Simulation summary

CuMgSb [Pnma, No. 62], Sn<sub>Sb</sub>, sublattice concentration 1/16 | PET-OMat-S (machine-learned potential) | substitution energy: 0.3 eV
V<sub>2</sub>Ta<sub>2</sub>GeSi [P4mm, No. 99], Al<sub>Ge</sub>, sublattice concentration 1/4 | DFT-HSE06 (remark: doubtful: it includes the strain energy of another functional's geometry) | substitution energy: 0.7 eV
Y<sub>3</sub>AsTe<sub>2</sub> [P-3m1, No. 164], Zr<sub>Y</sub> (next to 3 As and 3 Te), sublattice concentration 1/12 | DFT-r2SCAN | substitution energy: 1.6 eV
PtLa<sub>8</sub>Ge<sub>5</sub> [I-4, No. 82], Al<sub>Ge</sub> (site 2 of 2), sublattice concentration 1/10 | PET-OMAD-S (machine-learned potential) | substitution energy: 1.5 eV
Hg<sub>4</sub>CdTe<sub>5</sub> [I-4, No. 82], Sb<sub>Te</sub> (next to 4 Hg), sublattice concentration 1/15 | MS-PBEl (remark: doubtful: it includes the strain energy of another functional's geometry) | substitution energy: 0.9 eV
AuCaP [P6<sub>3</sub>/mmc, No. 194], Sb<sub>P</sub>, sublattice concentration 1/8 | DFT-PBEsol | substitution energy: 0.6 eV
purple plague (AuAl2) [Fm-3m], Cd substituting for Au, 1 in 8 | DFT-HSE06 (remark: doubtful: it includes the strain energy of another functional's geometry) | substitution energy: 2.2 eV
LiAlTe2 [I-42d], Zn substituting for Al, 1 in 10 | DFT-PBEsol | substitution energy: 1.3 eV
CuNiLa<sub>2</sub>Ge<sub>2</sub> [P-6m2, No. 187], Lu<sub>La</sub>, sublattice concentration 1/8 | r2SCAN+SOC | substitution energy: 0.4 eV
CsCl-type ruthenium monosilicide, Pb<sub>Si</sub>, sublattice concentration 1/16 | PET-OMat-S (machine-learned potential) | substitution energy: 4.0 eV
IrTiP [P31m, No. 157], C<sub>P</sub> (9-fold site), sublattice concentration 1/9 | SCAN (remark: doubtful: it includes the strain energy of another functional's geometry) | substitution energy: 2.6 eV
B1 yttrium nitride, Se<sub>N</sub>, sublattice concentration 1/27 | DFT-r2SCAN | substitution energy: 1.3 eV
ZrYSb [I4/mmm, No. 139], Pb<sub>Sb</sub>, sublattice concentration 1/10 | DFT-r2SCAN | substitution energy: 1.3 eV
CdCu<sub>2</sub>GeTe<sub>4</sub> [I-42m, No. 121], Rh<sub>Cd</sub>, sublattice concentration 1/4 | PET-OMat-S (machine-learned potential) | substitution energy: 0.9 eV
RuTi<sub>2</sub>Sr<sub>3</sub>O<sub>9</sub> [P-3m1, No. 164], Ba<sub>Sr</sub> (site 2 of 2), sublattice concentration 1/6 | r2SCAN+rVV10 | substitution energy: 0.2 eV
Hf<sub>2</sub>MgC [R-3m, No. 166], B<sub>C</sub>, sublattice concentration 1/13 | DFT-PBEsol (remark: doubtful) | substitution energy: 1.0 eV
CsKIn2Pb2 [P4mm], Sr substituting for K, 1 in 4 | DFT-HSE06 (remark: doubtful) | substitution energy: -0.6 eV
Sn3Si13 [Pm], Pb substituting for Sn (site 2 of 3), 1 in 6 | DFT-HSE06 (remark: doubtful: it includes the strain energy of another functional's geometry) | substitution energy: 0.7 eV
In<sub>3</sub>NSb<sub>2</sub> [I-4m2, No. 119], Cd<sub>In</sub> (next to 4 Sb), sublattice concentration 1/15 | PET-OMat-S (machine-learned potential) | substitution energy: 0.1 eV
NiRuCaSi<sub>2</sub> [I-4m2, No. 119], Zr<sub>Ca</sub>, sublattice concentration 1/5 | PET-MAD-S 1.6 (machine-learned potential) | substitution energy: -0.1 eV
1T-zirconium ditelluride, Hf<sub>Zr</sub>, sublattice concentration 1/9 | r2SCAN+rVV10 (remark: doubtful: it includes the strain energy of another functional's geometry) | substitution energy: 0.2 eV
InNiY [P31m, No. 157], Hf<sub>Y</sub>, sublattice concentration 1/9 | DFT-r2SCAN | substitution energy: 0.4 eV
Sn<sub>4</sub>AuPd [P4/mmm, No. 123], In<sub>Sn</sub>, sublattice concentration 1/16 | SevenNet-l3i5 (machine-learned potential) | substitution energy: -0.2 eV
Ta2NbIn2S6 [C2], P substituting for S, 1 in 18 | DFT-HSE06 (remark: doubtful: it includes the strain energy of another functional's geometry) | substitution energy: 1.6 eV
Cd<sub>5</sub>MgTe<sub>6</sub> [P-4m2, No. 115], Se<sub>Te</sub> (site 1 of 3), sublattice concentration 1/12 | DFT-PBEsol | substitution energy: -0.3 eV
Nb<sub>7</sub>BaO<sub>9</sub> [P4/mmm, No. 123], Bi<sub>Nb</sub> (site 3 of 3), sublattice concentration 1/14 | DFT-r2SCAN | substitution energy: 5.1 eV
In<sub>4</sub>SnMgS<sub>8</sub> [R3m, No. 160], Pb<sub>In</sub> (6-fold site), sublattice concentration 1/8 | AM05 (remark: doubtful: it includes the strain energy of another functional's geometry) | substitution energy: 0.5 eV
Co<sub>12</sub>Mo<sub>2</sub>WTi [P-6m2, No. 187], vanadium-for-Mo substitution, sublattice concentration 1/6 | DFT-r2SCAN | substitution energy: -0.5 eV
Pt2Si [I4/mmm], Mg substituting for Si, 1 in 8 | DFT-PBEsol | substitution energy: 0.8 eV
In<sub>2</sub>Pt<sub>3</sub> [P6<sub>3</sub>/mmc, No. 194], Al<sub>In</sub> (site 1 of 3), sublattice concentration 1/16 | DFT-PBEsol | substitution energy: -0.8 eV
HfFe4Al8 [I4/mmm], Ga substituting for Al (12-fold site), 1 in 32 | DFT-PBEsol | substitution energy: 0.2 eV
WSSe [P-6m2], Nb substituting for W (next to 6 S), 1 in 8 | rev-vdW-DF2 | substitution energy: -1.1 eV